Crystal	Space group	System	Method	Remark	Result
SnSrOTe	Pnma	holes	r2SCAN + SOC	-	thermopower S with 1e+18 carriers/cm³ at 300 K 473 μV/K; thermopower S with 1e+19 carriers/cm³ at 300 K 276 μV/K; thermopower S with 1e+20 carriers/cm³ at 300 K 103 μV/K; thermopower S with 1e+21 carriers/cm³ at 300 K 24 μV/K
Ti3SnO7	P21/m	electrons	r2SCAN + SOC	-	thermopower S with 1e+18 carriers/cm³ at 300 K -689 μV/K; thermopower S with 1e+19 carriers/cm³ at 300 K -491 μV/K; thermopower S with 1e+20 carriers/cm³ at 300 K -294 μV/K; thermopower S with 1e+21 carriers/cm³ at 300 K -116 μV/K
In$_4$CdP$_4$S	R3m	holes	HSE06 + SOC	-	thermopower S with 1e+18 carriers/cm³ at 300 K 446 μV/K; thermopower S with 1e+19 carriers/cm³ at 300 K 256 μV/K; thermopower S with 1e+20 carriers/cm³ at 300 K 118 μV/K; thermopower S with 1e+21 carriers/cm³ at 300 K 33 μV/K
PdBa$_2$F$_6$	Cmce	holes	HSE06 + SOC	The holes are so heavy that they may hop rather than move in bands, which the calculation assumes	thermopower S with 1e+18 carriers/cm³ at 300 K 800 μV/K; thermopower S with 1e+19 carriers/cm³ at 300 K 601 μV/K; thermopower S with 1e+20 carriers/cm³ at 300 K 402 μV/K; thermopower S with 1e+21 carriers/cm³ at 300 K 198 μV/K
AuLa$_2$As$_2$O	C2/m	free carriers (electrons)	HSE06 + SOC	-	thermopower S with 1e+18 carriers/cm³ at 300 K -447 μV/K; thermopower S with 1e+19 carriers/cm³ at 300 K -260 μV/K; thermopower S with 1e+20 carriers/cm³ at 300 K -111 μV/K; thermopower S with 1e+21 carriers/cm³ at 300 K -32 μV/K
SnAu$_2$S$_3$	Cmc2$_1$	holes	r2SCAN + SOC	-	thermopower S with 1e+18 carriers/cm³ at 300 K 485 μV/K; thermopower S with 1e+19 carriers/cm³ at 300 K 290 μV/K; thermopower S with 1e+20 carriers/cm³ at 300 K 120 μV/K; thermopower S with 1e+21 carriers/cm³ at 300 K 35 μV/K
Ta$_3$LaO$_9$	C2/m	free carriers (electrons)	HSE06 + SOC	-	thermopower S with 1e+18 carriers/cm³ at 300 K -484 μV/K; thermopower S with 1e+19 carriers/cm³ at 300 K -290 μV/K; thermopower S with 1e+20 carriers/cm³ at 300 K -127 μV/K; thermopower S with 1e+21 carriers/cm³ at 300 K -24 μV/K
Ba$_5$Sb$_4$	Cmce	free carriers (electrons)	HSE06 + SOC	-	thermopower S with 1e+18 carriers/cm³ at 300 K -682 μV/K; thermopower S with 1e+19 carriers/cm³ at 300 K -484 μV/K; thermopower S with 1e+20 carriers/cm³ at 300 K -290 μV/K; thermopower S with 1e+21 carriers/cm³ at 300 K -115 μV/K
theta-aluminum oxide	-	free carriers (electrons)	HSE06 + SOC	-	thermopower S with 1e+18 carriers/cm³ at 300 K -372 μV/K; thermopower S with 1e+19 carriers/cm³ at 300 K -184 μV/K; thermopower S with 1e+20 carriers/cm³ at 300 K -54 μV/K
Zn$_7$CdSe$_8$	F$\bar{4}$3m	holes	HSE06 + SOC	-	thermopower S with 1e+18 carriers/cm³ at 300 K 506 μV/K; thermopower S with 1e+19 carriers/cm³ at 300 K 310 μV/K; thermopower S with 1e+20 carriers/cm³ at 300 K 135 μV/K; thermopower S with 1e+21 carriers/cm³ at 300 K 47 μV/K
SnAs$_4$Se$_7$	P$\bar{3}$m1	free carriers (electrons)	HSE06 + SOC	-	thermopower S with 1e+18 carriers/cm³ at 300 K -316 μV/K; thermopower S with 1e+19 carriers/cm³ at 300 K -130 μV/K; thermopower S with 1e+20 carriers/cm³ at 300 K -45 μV/K
lead uranate	Pbcm	free carriers (electrons)	HSE06 + SOC	-	thermopower S with 1e+18 carriers/cm³ at 300 K -679 μV/K; thermopower S with 1e+19 carriers/cm³ at 300 K -481 μV/K; thermopower S with 1e+20 carriers/cm³ at 300 K -287 μV/K; thermopower S with 1e+21 carriers/cm³ at 300 K -110 μV/K
GaMg$_2$CuS$_4$	I$\bar{4}$2m	holes	r2SCAN + SOC	-	thermopower S with 1e+18 carriers/cm³ at 300 K 738 μV/K; thermopower S with 1e+19 carriers/cm³ at 300 K 541 μV/K; thermopower S with 1e+20 carriers/cm³ at 300 K 349 μV/K; thermopower S with 1e+21 carriers/cm³ at 300 K 181 μV/K
Al$_2$Ca$_3$P$_4$	C2/c	free carriers (electrons)	HSE06 + SOC	-	thermopower S with 1e+18 carriers/cm³ at 300 K -486 μV/K; thermopower S with 1e+19 carriers/cm³ at 300 K -289 μV/K; thermopower S with 1e+20 carriers/cm³ at 300 K -111 μV/K; thermopower S with 1e+21 carriers/cm³ at 300 K -65 μV/K
InScSr$_2$S$_5$	Cmc2$_1$	free carriers (electrons)	r2SCAN + SOC	-	thermopower S with 1e+18 carriers/cm³ at 300 K -464 μV/K; thermopower S with 1e+19 carriers/cm³ at 300 K -270 μV/K; thermopower S with 1e+20 carriers/cm³ at 300 K -108 μV/K; thermopower S with 1e+21 carriers/cm³ at 300 K -24 μV/K
SrZr(AsO4)2	C2/m	electrons	r2SCAN + SOC	-	thermopower S with 1e+18 carriers/cm³ at 300 K -561 μV/K; thermopower S with 1e+19 carriers/cm³ at 300 K -363 μV/K; thermopower S with 1e+20 carriers/cm³ at 300 K -173 μV/K; thermopower S with 1e+21 carriers/cm³ at 300 K -30 μV/K